Simulation summary

monoclinic ordered Mg0.6Zn0.2Cd0.2 (Cm, no. 8)
functional: r2SCAN
remark: doubtful: the cell and its end members may not have kept one structure
enthalpy of mixing ΔH_mix from the Immm end members Mg3Zn2 and Mg3Cd2: 10.51 meV/atom

monoclinic ordered Mg0.6Zn0.3Cd0.1 (Cm, no. 8)
functional: HSEsol
remark: doubtful: the cell and its end members may not have kept one structure
enthalpy of mixing ΔH_mix from the Immm end members Mg3Zn2 and Mg3Cd2: 5.280 meV/atom

monoclinic ordered Mg0.6Zn0.1Cd0.3 (Cm, no. 8)
functional: r2SCAN
remark: doubtful: the cell and its end members may not have kept one structure
enthalpy of mixing ΔH_mix from the Immm end members Mg3Zn2 and Mg3Cd2: 7.593 meV/atom